First-principles data

optB88-vdW on rev-vdW-DF2 geometries predicts that an ordered monolayer of the phosphonic acid C8H19O3P (R-PO(OH)2 → RPO3* + H2, R = octyl) on bare (100)-oriented copper surface (surface density 3.94 molecules per nm², 1 in each cell) (remark: not checked against measurements) has a SAM formation energy per molecule vs the unfunctionalized surface and gas-phase precursor (negative if exothermic) of -2.27 eV.